Calculated properties

The (1 1 0) surface of orthorhombic Ge2LiN3 (space group Cmc2_1) (4.8 Å film) was studied in DFT-r2SCAN, where its ionization potential equals 5.54 eV.

The (11-20) surface of rhombohedral ordered In0.2Al0.8Sb (space group R3m) (4.5 Å film) was studied in revPBE, where its ionization potential equals 4.85 eV.